First-principles data

Formula & Space group & System & Theory & Remark & Result \\
\hline
SrNiCuGa & No. 160 & - & r²SCAN & - & density of states N(E) averaged over approximately E$_F$ ± 0.2 eV 0.508 states/eV per atom; average v$_F$ 5.766 10⁵ m/s; free-carrier plasma energy averaged over all directions 5.566 eV; Drude ħω_p (ab-plane component) 6.535 eV; ħω_p,c 2.744 eV; (ρλ)_avg over directions 11.42 10⁻¹⁶ Ω m² \\
Sc$_2$InAl$_2$N$_5$ & No. 166 & (0001) biaxial strain, ε = -1.2% & r²SCAN & - & calculated direct band gap 2.009 eV \\
CaRu2S4O2 & C2 & - & PBEsol+DMFT & - & highest long-lived on-site d-electron moment in the paramagnetic (PM) phase 0.274 μB; largest instantaneous d-shell moment m$_{inst}$ 1.584 μB; quasi-particle mass in units of the bare band mass 1.218 \\
Cd$_2$Sc$_3$InO$_8$ & No. 166 & - & MACE-MPA-0+D3(BJ) (machine-learned potential) & - & mean atomic volume 13 Å^3/atom \\
monoclinic Ga$_2$S$_3$ & No. 9 & (001) biaxial strain, ε = +2.4% & r²SCAN & - & strain-induced change in total energy 5.229 meV/atom; mean biaxial stress (tension positive) 1.480 GPa \\
RbLiSnCl$_6$ & No. 149 & (0001) biaxial strain, ε = +0.8% & mBJ & - & calculated direct band gap 4.454 eV \\
GePb$_2$C$_2$Sn & No. 119 & - & r²SCAN & - & density of states N(E) averaged over approximately E$_F$ ± 0.2 eV 0.417 states/eV per atom \\
CuIn$_3$N$_2$S$_2$ & No. 115 & - & MACE-MPA-0 (machine-learned potential) & - & mean atomic volume 19 Å^3/atom \\
ZrRh$_2$Zn & No. 225 & - & PBEsol+DMFT & - & highest long-lived on-site d-electron moment in the paramagnetic (PM) phase 0.000 μB; largest instantaneous d-shell moment m$_{inst}$ 1.161 μB; quasi-particle mass in units of the bare band mass 1.048 \\
Cd$_4$SSe$_3$ & No. 31 & at a pressure of 6 GPa & r²SCAN & - & mean atomic volume 26 Å^3/atom \\
InGa$_4$Sb$_2$P$_3$ & No. 8 & - & PBEsol & - & effective mass of electrons 0.05 m_e \\
B3 AlP & - & (111) biaxial strain, ε = -1.6% & r²SCAN & - & strain-induced change in total energy 6.872 meV/atom; mean biaxial stress (tension positive) -3.414 GPa \\
ScIn$_2$Ga$_2$N$_5$ & No. 44 & - & PBEsol & - & reciprocal of the direction-averaged inverse hole effective mass 0.586 m_e; G$_H$ 60.75 GPa; Young's modulus (Voigt–Reuss–Hill average) 161.2 GPa; ν$_{VRH}$ 0.327; aggregate compressional wave velocity V$_P$ 6.296 km s⁻¹ \\
RuNO$_2$F$_6$ & No. 65 & at a pressure of 6 GPa & PBEsol+SOC & - & magnetic moment per atom 0.3 μB per atom \\
LaZnSi & No. 74 & - & MACE-MPA-0 (machine-learned potential) & without LO-TO splitting & highest optical phonon frequency at Γ 345 1/cm \\
Ti$_5$AlC$_2$ & No. 187 & at the lattice parameters of Zr$_5$AlC$_2$ & HSE06 & - & density of states N(E) averaged over approximately E$_F$ ± 0.2 eV 0.432 states/eV per atom \\